Computed values

C1 N3 Nb4 (P-3m1); DFT (PBEsol); elastic constant C33: 671.4 GPa; elastic constant C44: 180.7 GPa; Voigt-Reuss-Hill Poisson ratio ν_VRH: 0.250; polycrystalline P-wave velocity: 8.460 km s⁻¹; isotropic aggregate VS: 4.883 km s⁻¹; elastic Debye temperature θD: 735.8 K
Al3 Co4 Sn1 (P4/mmm); DFT (PBEsol); elastic constant C33: 271.9 GPa; elastic constant C44: 95.76 GPa; Voigt-Reuss-Hill Poisson ratio ν_VRH: 0.284; polycrystalline P-wave velocity: 6.434 km s⁻¹; isotropic aggregate VS: 3.533 km s⁻¹; elastic Debye temperature θD: 510.5 K
S1 Se1 Te4 Zr3 (P3m1); r2SCAN+rVV10; elastic constant C33: 35.46 GPa; elastic constant C44: 11.82 GPa; Voigt-Reuss-Hill Poisson ratio ν_VRH: 0.219
Ba3 O9 Sc2 Zr1 (P-3m1); HSE06 hybrid DFT; elastic constant C33: 221.9 GPa; elastic constant C44: 78.45 GPa; Voigt-Reuss-Hill Poisson ratio ν_VRH: 0.281; polycrystalline P-wave velocity: 6.432 km s⁻¹; isotropic aggregate VS: 3.550 km s⁻¹; elastic Debye temperature θD: 481.5 K
Au1 C4 N4 Rb3 (R3c); DFT (PBEsol); elastic constant C33: 27.20 GPa; elastic constant C44: 4.54 GPa; Voigt-Reuss-Hill Poisson ratio ν_VRH: 0.341; polycrystalline P-wave velocity: 2.345 km s⁻¹; isotropic aggregate VS: 1.151 km s⁻¹; elastic Debye temperature θD: 137.1 K
Au2 Ga2 Mg1 Sr1 (P-3m1); DFT (PBEsol); elastic constant C33: 92.82 GPa; elastic constant C44: 23.97 GPa; Voigt-Reuss-Hill Poisson ratio ν_VRH: 0.296; polycrystalline P-wave velocity: 3.658 km s⁻¹; isotropic aggregate VS: 1.970 km s⁻¹; elastic Debye temperature θD: 237.4 K
Ga2 Ni2 Si1 (P-3m1); DFT (PBEsol); elastic constant C33: 307.3 GPa; elastic constant C44: 79.28 GPa; Voigt-Reuss-Hill Poisson ratio ν_VRH: 0.284; polycrystalline P-wave velocity: 5.994 km s⁻¹; isotropic aggregate VS: 3.292 km s⁻¹; elastic Debye temperature θD: 465.2 K
In3BP4 (P-4m2); DFT (PBEsol); elastic constant C33: 134.0 GPa; elastic constant C44: 45.21 GPa; Voigt-Reuss-Hill Poisson ratio ν_VRH: 0.300; Vickers hardness predicted by an empirical model: 5.542 GPa; polycrystalline P-wave velocity: 5.256 km s⁻¹; isotropic aggregate VS: 2.808 km s⁻¹
MnPtNi2N (P4/mmm); DFT (PBEsol); elastic constant C33: 389.6 GPa; elastic constant C44: 82.97 GPa; maximum local spin moment: 2.665 μ_B; Voigt-Reuss-Hill Poisson ratio ν_VRH: 0.337; polycrystalline P-wave velocity: 5.537 km s⁻¹; isotropic aggregate VS: 2.743 km s⁻¹
Ta3 Ti1 W2 (P4/mmm); DFT (PBEsol); elastic constant C33: 293.8 GPa; elastic constant C44: 64.19 GPa; isotropically averaged Drude plasma energy: 6.110 eV; intraband plasma energy for polarisation parallel to the basal plane: 6.871 eV; intraband plasma energy for polarisation parallel to the c axis: 4.191 eV; orientationally averaged ρλ figure of merit: 6.562 10⁻¹⁶ Ω m²
Ba1 Ge2 Pt1 Sn1 (I4mm); DFT (PBEsol); elastic constant C33: 128.5 GPa; elastic constant C44: 39.53 GPa; isotropically averaged Drude plasma energy: 4.858 eV; intraband plasma energy for polarisation parallel to the basal plane: 5.220 eV; intraband plasma energy for polarisation parallel to the c axis: 4.037 eV; orientationally averaged ρλ figure of merit: 16.94 10⁻¹⁶ Ω m²
Al2 Ba1 Hg2 Sc1 (P-3m1); HSE06 hybrid DFT; elastic constant C33: 84.96 GPa; elastic constant C44: 29.17 GPa; Voigt-Reuss-Hill Poisson ratio ν_VRH: 0.221; polycrystalline P-wave velocity: 3.876 km s⁻¹; isotropic aggregate VS: 2.321 km s⁻¹; elastic Debye temperature θD: 260.5 K
Al4 Ru5 W1 (P4/mmm); HSE06 hybrid DFT; elastic constant C33: 407.2 GPa; elastic constant C44: 125.8 GPa; Voigt-Reuss-Hill Poisson ratio ν_VRH: 0.272; polycrystalline P-wave velocity: 6.385 km s⁻¹; isotropic aggregate VS: 3.575 km s⁻¹; elastic Debye temperature θD: 497.6 K
Cd2 Ni3 W1 (P4/mmm); DFT (PBEsol); elastic constant C33: 211.8 GPa; elastic constant C44: 94.16 GPa; Voigt-Reuss-Hill Poisson ratio ν_VRH: 0.321; polycrystalline P-wave velocity: 4.740 km s⁻¹; isotropic aggregate VS: 2.432 km s⁻¹; elastic Debye temperature θD: 337.6 K
Ag4 Cu1 Si1 (P4/mmm); DFT (PBEsol); elastic constant C33: 130.7 GPa; elastic constant C44: 19.08 GPa; isotropically averaged Drude plasma energy: 6.610 eV; intraband plasma energy for polarisation parallel to the basal plane: 6.802 eV; intraband plasma energy for polarisation parallel to the c axis: 6.207 eV; orientationally averaged ρλ figure of merit: 10.57 10⁻¹⁶ Ω m²
Co2 Ga1 Nb2 Sb1 (I-42d); DFT (PBEsol); elastic constant C33: 318.3 GPa; elastic constant C44: 84.17 GPa; Voigt-Reuss-Hill Poisson ratio ν_VRH: 0.281; polycrystalline P-wave velocity: 5.971 km s⁻¹; isotropic aggregate VS: 3.295 km s⁻¹; elastic Debye temperature θD: 433.0 K
C1 S1 Y2 (R3m); DFT (PBEsol); elastic constant C33: 244.3 GPa; elastic constant C44: 54.72 GPa; Voigt-Reuss-Hill Poisson ratio ν_VRH: 0.252; polycrystalline P-wave velocity: 6.321 km s⁻¹; isotropic aggregate VS: 3.641 km s⁻¹; elastic Debye temperature θD: 455.1 K
Mo5 Nb1 Ti2 (I4/mmm); DFT (PBEsol); elastic constant C33: 355.4 GPa; elastic constant C44: 42.48 GPa; Voigt-Reuss-Hill Poisson ratio ν_VRH: 0.377; polycrystalline P-wave velocity: 5.816 km s⁻¹; isotropic aggregate VS: 2.586 km s⁻¹; elastic Debye temperature θD: 348.5 K
ordered AgGa0.5Al0.5O2 (P-6m2); DFT (PBEsol); elastic constant C33: 467.4 GPa; elastic constant C44: 18.08 GPa; Voigt-Reuss-Hill Poisson ratio ν_VRH: 0.346
Mg2NF (R-3m); DFT (PBEsol); elastic constant C33: 162.4 GPa; elastic constant C44: 16.77 GPa; Voigt-Reuss-Hill Poisson ratio ν_VRH: 0.354; polycrystalline P-wave velocity: 6.835 km s⁻¹; isotropic aggregate VS: 3.250 km s⁻¹; elastic Debye temperature θD: 488.7 K
P1 Pd1 Sr1 (I4_1md); DFT (PBEsol); elastic constant C33: 165.2 GPa; elastic constant C44: 39.31 GPa; Voigt-Reuss-Hill Poisson ratio ν_VRH: 0.309; polycrystalline P-wave velocity: 4.787 km s⁻¹; isotropic aggregate VS: 2.515 km s⁻¹; elastic Debye temperature θD: 303.4 K
Au4 Sc1 Y3 (P4/mmm); DFT (PBEsol); elastic constant C33: 149.9 GPa; elastic constant C44: 39.63 GPa; Voigt-Reuss-Hill Poisson ratio ν_VRH: 0.333; polycrystalline P-wave velocity: 3.779 km s⁻¹; isotropic aggregate VS: 1.893 km s⁻¹; elastic Debye temperature θD: 227.4 K
Mo1 Se4 Ta1 (P-6m2); rVV10; elastic constant C33: 56.31 GPa; elastic constant C44: 10.00 GPa; Voigt-Reuss-Hill Poisson ratio ν_VRH: 0.273
La2 Mg1 Y1 (I-4m2); DFT (PBEsol); elastic constant C33: 53.48 GPa; elastic constant C44: 26.44 GPa; isotropically averaged Drude plasma energy: 3.311 eV; intraband plasma energy for polarisation parallel to the basal plane: 3.368 eV; intraband plasma energy for polarisation parallel to the c axis: 3.195 eV; orientationally averaged ρλ figure of merit: 14.16 10⁻¹⁶ Ω m²